Computed values

| compound | case | method | vertical IP [eV] | adiabatic ionisation energy [eV] |
|---|---|---|---|---|
| gaseous n-Si4H10 | name: tetrasilane | PBE0-D3(BJ)//ωB97X-D3(BJ) | 9.57 | 8.64 |